| Crystal | System | Method | Remark | Harmonic wavenumber [cm-1] |
|---|---|---|---|---|
| α-cristobalite SiO2(101) with 4.9 single silanols per nm² | band of the antisymmetric Si-O stretch of O bonded to two Si (one mode per cell) at the reacting site before the step O-SiMe3* + InMe3 → O-InMe2* + SiMe4 (earlier: SiMe3(NMe2) binds at O-H and loses NMe2 as HNMe2), 1.6 nm² cell | rev-vdW-DF2 | such values missed their lab check in r2SCAN+rVV10 | 1042 |